When Pt8Cu2Sb (C2/m) is calculated with r2SCAN meta-GGA, the real part of the dielectric function at 633 nm is -11 and the imaginary permittivity ε″ at 633 nm is 26.

When AuInSn (P42/mmc) is calculated with r2SCAN meta-GGA, the real part of the dielectric function at 633 nm is -21 and the imaginary permittivity ε″ at 633 nm is 28.

When Sr2IrZn2 (C2/m) is calculated with r2SCAN meta-GGA, the real part of the dielectric function at 633 nm is -1.2 and the imaginary permittivity ε″ at 633 nm is 17.

When SrZn4Si2 (Cmmm) is calculated with r2SCAN meta-GGA, the real part of the dielectric function at 633 nm is 8.7 and the imaginary permittivity ε″ at 633 nm is 29.

When ordered Hf0.5Zr0.5In (P4/mmm) is calculated with r2SCAN meta-GGA, the real part of the dielectric function at 633 nm is 3.6 and the imaginary permittivity ε″ at 633 nm is 17.

When La3Cu4Si4 (Immm) is calculated with r2SCAN meta-GGA, the real part of the dielectric function at 633 nm is 4.2 and the imaginary permittivity ε″ at 633 nm is 14.

When GdPb3 (Pm-3m) is calculated with r2SCAN meta-GGA, the real part of the dielectric function at 633 nm is -18 and the imaginary permittivity ε″ at 633 nm is 22.

We ran r2SCAN meta-GGA on Ba2Zn3Al5 (P-4m2) and found that its real part of the dielectric function at 633 nm is -3.3 and its imaginary permittivity ε″ at 633 nm is 26.

We ran r2SCAN meta-GGA on RhPdGe2 (P2_1/m) and found that its real part of the dielectric function at 633 nm is 7.8 and its imaginary permittivity ε″ at 633 nm is 20.

We ran r2SCAN meta-GGA on Pd3Ag4Au4 (Amm2) and found that its real part of the dielectric function at 633 nm is -5.9 and its imaginary permittivity ε″ at 633 nm is 14.

We ran r2SCAN meta-GGA on Mg8Ag2In (Imm2) and found that its real part of the dielectric function at 633 nm is -28 and its imaginary permittivity ε″ at 633 nm is 21.

When CaAgZn10 (Pmmm) is calculated with r2SCAN meta-GGA, the real part of the dielectric function at 633 nm is -11 and the imaginary permittivity ε″ at 633 nm is 25.

We ran r2SCAN meta-GGA on WFe2Ni (I-4m2) and found that its real part of the dielectric function at 633 nm is 11 and its imaginary permittivity ε″ at 633 nm is 30.

We ran r2SCAN+rVV10 on La5Bi4S (Immm) and found that its real part of the dielectric function at 633 nm is 9.5 and its imaginary permittivity ε″ at 633 nm is 9.3.

When Ti2MoGe (P4/mmm) is calculated with r2SCAN meta-GGA, the real part of the dielectric function at 633 nm is 9.2 and the imaginary permittivity ε″ at 633 nm is 29.

We ran r2SCAN meta-GGA on Zr6ON (P-31c) and found that its real part of the dielectric function at 633 nm is 2.9 and its imaginary permittivity ε″ at 633 nm is 21.

We ran r2SCAN meta-GGA on CaNi3P2 (C2/m) and found that its real part of the dielectric function at 633 nm is -1.9 and its imaginary permittivity ε″ at 633 nm is 16.

We ran r2SCAN meta-GGA on Ca2Ni4PdAs3 (P-4m2) and found that its real part of the dielectric function at 633 nm is -3.5 and its imaginary permittivity ε″ at 633 nm is 15.

We ran r2SCAN meta-GGA on La3Rh4Sn4 (I-43m) and found that its real part of the dielectric function at 633 nm is 5.1 and its imaginary permittivity ε″ at 633 nm is 21.

We ran r2SCAN meta-GGA on SrMgAuGa2 (Imm2) and found that its real part of the dielectric function at 633 nm is 7.0 and its imaginary permittivity ε″ at 633 nm is 21.

We ran r2SCAN meta-GGA on La3Pt4Ge2 (C2/m) and found that its real part of the dielectric function at 633 nm is -5.2 and its imaginary permittivity ε″ at 633 nm is 14.

We ran r2SCAN meta-GGA on Sc2Ni2Be (C2/c) and found that its real part of the dielectric function at 633 nm is -3.4 and its imaginary permittivity ε″ at 633 nm is 16.

When Pd2Pt5Al (I4/mmm) is calculated with r2SCAN meta-GGA, the real part of the dielectric function at 633 nm is -19 and the imaginary permittivity ε″ at 633 nm is 30.

When SrLa2In3 (P4/mmm) is calculated with r2SCAN meta-GGA, the real part of the dielectric function at 633 nm is -7.0 and the imaginary permittivity ε″ at 633 nm is 21.

When Au3Cd5 (I4/mcm) is calculated with r2SCAN meta-GGA, the real part of the dielectric function at 633 nm is -30 and the imaginary permittivity ε″ at 633 nm is 22.

We ran r2SCAN+rVV10 on ordered Sn0.75Ge0.25Te (P4/mmm) and found that its real part of the dielectric function at 633 nm is -30 and its imaginary permittivity ε″ at 633 nm is 45.

When Ca3Mg2Au3 (P6_3/mcm) is calculated with r2SCAN meta-GGA, the real part of the dielectric function at 633 nm is -11 and the imaginary permittivity ε″ at 633 nm is 13.

When VMn4Al3 (P4/mmm) is calculated with r2SCAN meta-GGA, the real part of the dielectric function at 633 nm is 2.7 and the imaginary permittivity ε″ at 633 nm is 19.

When NiIr (R-3m) is calculated with r2SCAN meta-GGA, the real part of the dielectric function at 633 nm is -16 and the imaginary permittivity ε″ at 633 nm is 28.

We ran r2SCAN meta-GGA on Ca2LaRh (Pnma) and found that its real part of the dielectric function at 633 nm is -4.1 and its imaginary permittivity ε″ at 633 nm is 14.

We ran r2SCAN meta-GGA on YMgO (Cmce) and found that its real part of the dielectric function at 633 nm is -3.2 and its imaginary permittivity ε″ at 633 nm is 4.9.

We ran r2SCAN meta-GGA on Zr2PtGa2 (P4/mbm) and found that its real part of the dielectric function at 633 nm is 9.5 and its imaginary permittivity ε″ at 633 nm is 20.